formula, symmetry, theory, softest optical mode frequency at q = 0 (negative if unstable) [cm-1]
trigonal CoNi3Ge2, P3m1, PET-OMat-S (machine-learned potential), 56.92